formula & space group & case & method & remark & result & lab value \\
\hline
fluorite cadmium fluoride & - & In incorporated on the Cd sublattice, 1 out of 8 & DFT-PBE & - & computed largest Eg near the Fermi energy 2.616 eV; computed energy gap between occupied and unoccupied states 0.000 eV & undoped CdF2 (Fm-3m): band gap = 8.0 eV (approximate value) \\
NbMoCN & P63mc & P substituting for C, 1 in 8 & PET-OMat-S (machine-learned potential) & - & substitution energy 0.79 eV & - \\
LiGa3 & Pm-3m, no. 221 & - & DFT-PBE & - & density of states N(E) averaged over approximately EF ± 0.2 eV 0.379 states/eV per atom; mean Fermi speed 11.67 10⁵ m/s & - \\
ordered Si3.5Ge2.5C & R3m, no. 160 & Bi incorporated on the Ge sublattice (site 4 of 5), 1 out of 15 & DFT-PBE & - & density of states N(E) averaged over approximately EF ± 0.4 eV 0.140 states/eV per atom & - \\
A15 Ti3Ir & - & Hf incorporated on the Ti sublattice, 16.7% Hf doping & DFT-PBEsol & - & density of states N(E) averaged over approximately EF ± 0.4 eV 1.226 states/eV per atom & - \\
Sn2GeSe6 & P-3m1, no. 164 & - & r2SCAN+D3(BJ) & doubtful: the average over energy may be far from the value at the Fermi level itself, and can even change the other way & density of states N(E) averaged over approximately EF ± 0.4 eV 0.217 states/eV per atom & - \\
PbNbO3 & Pm-3m, no. 221 & Al incorporated on the Pb sublattice, 1 out of 8 & DFT-PBEsol & doubtful & substitution energy 0.25 eV & - \\
FeAsCl & Pmn21 & neutral Fe-on-As antisite, 24-atom cell & DFT-PBEsol & - & net μ_spin per cell 3 μ_B; largest local magnetic moment (spin contribution) 2.591 μ_B & - \\
BiSb3Te6 & Cm & sheet, 2 layers & PBE+D4 & doubtful & ionization potential (IP) 3.96 eV & - \\
MgAu2PbSn2 & R3m & (11-20) surface, 9.2 Å film & DFT (r2SCAN) & doubtful & density of states N(E) averaged over approximately EF ± 0.2 eV 0.357 states/eV per atom & - \\
Sn4GeSi7 & Pm, no. 6 & neutral H interstitial, calculated in a cell of 24 atoms & DFT-PBEsol & - & maximum atomic displacement in the host lattice 0.540 Å & - \\
RuNiSi(10-10) & P-62m, no. 189 & slab thickness = 11.5 Å & DFT-PBEsol & - & surface energy σ 2.28 J/m2 & - \\
AsSbSe2Te & R3m & sheet, 2 layers & PBE+D3 & doubtful & EA 4.79 eV & - \\
SrScIr4 & F-43m, no. 216 & neutral Ir antisite on the Sc site, calculated in a cell of 24 atoms & DFT-PBEsol & - & mean radial shift ⟨Δr⟩ of the defect's first neighbours (negative if inward) -0.051 Å; maximum atomic displacement in the host lattice 0.127 Å & - \\
HfZrCN(110) & P4/mmm, no. 123 & slab thickness = 9.2 Å & DFT-PBE & - & avg. NN distance rNN 2.220 Å; z_max − z_min of the slab's atomic positions 7.087 Å; minimum atomic pair distance r_min 2.121 Å & - \\
GaS (gallium(II) sulfide) & - & As incorporated on the S sublattice in a sheet, biaxial strain ε∥ = +1.2%, As doping level 25% & DFT (LDA) & doubtful & net μ_spin per cell 0.000 μ_B; largest local magnetic moment (spin contribution) 0.000 μ_B & - \\
Zn2SnSiO6 & R3, no. 146 & - & SevenNet-l3i5 (machine-learned potential) & - & isotropic shear modulus μ (Hill approximation) 93.33 GPa; Hill Young's modulus EH 241.8 GPa; ω_max(Γ) of the simulation cell 715.0 cm-1; E_mix (ref. ZnSnO3 and ZnSiO3, both R3c) 5.829 meV atom⁻¹; VRH Poisson's ratio 0.295; longitudinal wave velocity of the polycrystalline aggregate 7.271 km s⁻¹ & - \\
HfVO4 & P21 & (100) surface, 4.8 Å film & DFT (r2SCAN) & - & EA 4.93 eV & - \\
ordered InP0.8Sb0.2 & I-4m2, no. 119 & - & DFT-PBEsol & - & compression modulus 60 GPa & - \\
Y2Sc3N5(110) & I4/mmm, no. 139 & slab thickness = 4.7 Å & DFT-PBEsol & - & ionization potential (IP) 3.04 eV & - \\
PdTaNbS6 & Cm, no. 8 & two-dimensional (2D) nanosheet, 2-layer slab & rev-vdW-DF2 & - & density of states N(E) averaged over approximately EF ± 0.2 eV 0.158 states/eV per atom & - \\
TaNbN(100) & P4/nmm, no. 129 & slab thickness = 4.7 Å & DFT (r2SCAN) & - & density of states N(E) averaged over approximately EF ± 0.2 eV 0.744 states/eV per atom & - \\
SrCdZnAs2 & P3m1, no. 156 & - & DFT (LDA) & doubtful: the gap is so narrow that the bands may be crossed or inverted & computed Eg (direct) 0.072 eV & - \\
half-Heusler LiInSn(110) & - & slab thickness = 9.4 Å & DFT-PBEsol & - & surface energy σ 0.54 J/m2 & - \\